Calculated properties

Q: What does DFT-LDA give for BiBaO2Cl in Cmcm (+2% (001) biaxial strain) (remark: doubtful)?
A: The direction-averaged hole mass m_h (harmonic mean) is 2.769 mₑ.

Task: estimate the DFT (PBEsol) result for NbCuO3 in R-3.
Answer: energy per atom referenced to the R-3c structure 24.34 meV atom⁻¹

Q: What does DFT (PBEsol) give for ZnMgK2H6 in Fm-3m (constrained to the Rb2MgZnH6 lattice)?
A: The mean distance to the closest neighbouring atom is 2.105 Å and the mean distance d_avg of the 12 nearest atoms from the K site is 2.813 Å.

Q: What does DFT (PBEsol) give for Ni3Fe3Si2 in Pmmm?
A: The calculated bandgap energy is 0.00 eV.